Task: estimate the MS-B86bl result for the (001) facet of K2NiF4-type K2CoF4 in I4/mmm (13.0 Å film).
Answer: WF 2.41 eV

Task: estimate the HISS result for the (11-20) surface of RuIrNi2Al4 in R-3m (10.4 Å film).
Answer: WF 5.04 eV

Q: What does r2SCAN give for Sb substituting for Te in a sheet of WSTe (1 in 12) (remark: doubtful)?
A: The WF is 5.12 eV.

Q: What does LDA give for the (001) surface of MnB in Cmcm (8.8 Å film)?
A: The WF is 4.42 eV.

Task: estimate the rev-vdW-DF2 result for the (100) facet of Ag8Ga in I4/mmm (8.5 Å film).
Answer: WF 4.51 eV

Q: What does HISS give for a slab model of the (100) surface of Zr2Co2Sn (about 11 Å thick (on the ordered crystal's own axes), with Mn for the outermost Co) (remark: doubtful)?
A: The WF is 3.99 eV.

Task: estimate the N12 result for the (110) surface of TiNi2Sn in Fm-3m (8.5 Å film).
Answer: WF 4.05 eV

Task: estimate the HSE06 result for the (101) facet of Zr4CoPt in P4/mcc (6.2 Å film).
Answer: WF 3.60 eV

Q: What does PBEsol give for the (11-20) facet of VS in P-6m2 (9.3 Å film)?
A: The WF is 3.98 eV.

Q: What does HISS give for a slab model of the (110) surface of Ni4Zn (about 12 Å thick ({210} on the underlying cubic axes), with Pt for the outermost Ni) (remark: doubtful)?
A: The WF is 4.75 eV.

Task: estimate the r2SCAN result for the (10-10) surface of Sc3FeGa3Sn2 in P-62m (6.0 Å film).
Answer: WF 4.09 eV

Task: estimate the r2SCAN result for a slab model of the (001) surface of VRh (about 13 Å thick (on the ordered crystal's own axes)).
Answer: WF 4.78 eV

Task: estimate the PBEsol+SOC result for the (10-10) facet of Sc2Fe3Al in P63/mmc (4.3 Å film).
Answer: WF 3.30 eV

Task: estimate the HISS+SOC result for the (110) facet of Zr3Au in P4/mmm (6.8 Å film).
Answer: WF 3.82 eV

Task: estimate the HSE06 result for the (110) facet of Ta5W4Pd in P4/mmm (9.1 Å film).
Answer: WF 4.80 eV

Task: estimate the r2SCAN result for the (110) facet of AuCu in I41/amd (12.0 Å film).
Answer: WF 4.70 eV